Simulation summary

Crystal & System & Theory & Shortest Cl–W distance between the molecule and the surface (Cl in the molecule, W in the surface) [Å] & Shortest Hf–W distance between the molecule and the surface (Hf in the molecule, W in the surface) [Å] & Precursor Hf height relative to the top of the undisturbed layer (highest heavy atom) [Å] & net Bader charge on the adsorbed molecule [e] \\
\hline
clean (110) surface of tungsten & HfCl4 adsorbed on a full inhibitor layer of bis(dimethylamino)dimethylsilane (bound by SiMe2(NMe2)2 → SiC4H12N* + C2H6N*; 1.3 per nm²), less one molecule per cell,, 1.48 nm² cell & r²SCAN+rVV10 & 2.53 & 2.80 & -1.2 & -0.76 \\